* perovskite SrHfO3 with 1 In for Hf and 1 F for O in 8 formula units, lowest arrangement found, stress-free, space group P1, pseudocubic axes a ≤ b ≤ c, single domain at 0 K and fixed strain: DFT-PBEsol (remark: the same calculation in r2SCAN+rVV10 missed its lab check) mean static permittivity 26.6, static permittivity along a 25.0, static permittivity along b 25.3, static permittivity along c 29.4
* HfO2 with the monoclinic P21/c structure, Ba acceptors on 6.25% of the cation sublattice, O-site vacancies (3.12%) providing charge compensation, film constrained in plane to the (111) net of the polar phase, biaxially strained by +2%, own lowest-energy orientation, alloy modeled by one Hf30Ba2O62 SQS: r²SCAN+rVV10 (remark: not checked against measurements; the monoclinic phase is strongly distorted) mean static permittivity (at fixed strain) 26.4, static permittivity normal to the film (at fixed strain, with its long axis at about 55° to the film's normal, its twofold axis at about 55° to the film's normal and the normal within its acute angle) 22.1, mean optical permittivity 4.49, lowest principal static permittivity (at fixed strain) 18.0, middle principal static permittivity (at fixed strain) 23.4, highest principal static permittivity (at fixed strain) 37.8
* layered La-doped Pca2₁ HfO2, La on 12.5% of cation sites filling adjacent cation planes ⊥ b in turn, with compensating vacancies on 3.12% of O sites, variable-cell relaxation to zero stress, Hf28La4O62 supercell: DFT-PBEsol mean static permittivity (at fixed strain) 24.7, static permittivity along the long axis a (at fixed strain) 22.2, static permittivity along b (at fixed strain) 24.7, static permittivity along the polar axis c (at fixed strain) 27.1
* tetragonal (P42/nmc) Hf0.5Zr0.5O2 with Si on 6.25% of the cation sites and Ce on 6.25% of the cation sites, stress-free, one quasi-random Hf14Zr14Si2Ce2O64 cell: DFT-r2SCAN (remark: the same calculation in r2SCAN+rVV10 missed its lab check; the tetragonal cell is distorted, and is tetragonal only on average; the cell is held, and may deform if free; linear only in small fields; functionals disagree widely) mean static permittivity (at fixed strain) 35.8, lowest principal static permittivity (at fixed strain) 19.7, middle principal static permittivity (at fixed strain) 41.4, highest principal static permittivity (at fixed strain) 46.3